Computed values

crystal	system	functional	remark	activation energy from the adsorbed reactant [eV]
reaction Rh(EtCp)(cod)* → Rh(cod)* + (EtCp)* on Rh(111) precovered with 5.7 NH per nm²	1.57 nm² cell, cod: 1,5-cyclooctadiene	r²SCAN+rVV10//rev-vdW-DF2	the same calculation in rev-vdW-DF2 missed its lab check on clean surfaces' barriers; the saddle is mainly another motion than the bond's breaking; the slab's lower magnetic state isn't used	1.09
the reaction cyclo[C(CH3)CH(O)CHCHCH]* → cyclo[C(CH3)CH(O)CHCCH]* + H* on Ir(100)	-	r²SCAN+rVV10//rev-vdW-DF2	the same calculation in rev-vdW-DF2 missed its lab check	0.85